| Formula | Symmetry | Case | Method | Result |
|---|---|---|---|---|
| Fr2GeP2 | Ibam | Nb substituting for Ge, 25% Nb | HSE06 | lattice constant a 7.843 Å; lattice constant b 14.63 Å; lattice constant c 6.416 Å; mean distance from the doped site to its 4 nearest neighbours 2.428 Å; change in volume per atom 0.863 % |
| tetragonal NiFe7 | #123 | - | PBEsol+DMFT | largest lasting moment of a d shell in the paramagnet 0.959 μB; largest instantaneous moment of a d shell 2.033 μB |
| tetragonal CuIrCa2N | #123 | point defect Sb_Ir, 1/6 substitution | r²SCAN | density of states within about 0.4 eV of the Fermi level 0.316 states/eV per atom |
| tetragonal Ni9TiSc2 | #123 | point defect Ni_Ti[0], 48-atom supercell, elemental reference states | PBEsol | formation energy 2.72 eV |